Calculated properties

[rev-vdW-DF2] CH3CH2CH2 adsorbed on Si/Ti-terminated C54-TiSi2(131) (axes a < b < c): d(C_ads–Si_surf), shortest = 1.95 Å, d(C_ads–Ti_surf), shortest = 2.60 Å, d(H_ads–Ti_surf), shortest = 2.09 Å, d_C–C of the adsorbed species = 1.53 Å
[transition-state theory on rev-vdW-DF2//r2SCAN+rVV10] Cu(111) (clean surface), reaction AlHMe2 → AlMe2* + H* (AlHMe2 = hydridodimethylaluminium), surface cell area 0.88 nm², p = 10 Pa (remark: this method missed its lab check on sticking probabilities; no saddle was found): log10 of the probability of reaction per gas-surface collision at 250 °C = 0.0
[scalar-relativistic r2SCAN] an isolated pair of neutral Rb and Cd atoms, lowest electronic state found, classical scattering by the repulsive part of the potential, Cd striking Rb at rest, by laboratory energy (remark: not checked against measurements): nuclear stopping cross-section Sn(E) at E = 232 eV = 570 eV Å², nuclear stopping cross-section Sn(E) at E = 695 eV = 1070 eV Å², nuclear stopping cross-section Sn(E) at E = 2315 eV = 2010 eV Å², nuclear stopping cross-section Sn(E) at E = 6946 eV = 3150 eV Å²
[DD-r2SCAN] rock-salt magnesia, iron incorporated on the magnesium sublattice (Fe_Mg), ground-state configuration in each charge state (remark: not checked against measurements): acceptor ionization energy (0/−) = 7.54 eV, ∂(ε(0/-1) − E_VBM)/∂P = 18 meV/GPa, rate of change with pressure of EC − ET for the (0/-1) level = 46 meV/GPa